atomic N on C-precovered Mo(321) (9.0 C/nm²), surface cell area 1.11 nm²
functional: rev-vdW-DF2
remark: the surface itself rearranges; the search may have missed a lower arrangement of the layer; may include a further rebuilding of the surface
shortest bond from adsorbate N to surface Mo: 1.85 Å